{"formula": "surface reaction CH₂CC_ads → CHCC_ads + H_ads on single-crystal Rh(211)", "xc": "r2SCAN+rVV10//rev-vdW-DF2", "remark": "not checked against measurements; the slab's lower magnetic state isn't used", "reaction energy (each species adsorbed separately) [eV]": 0.24}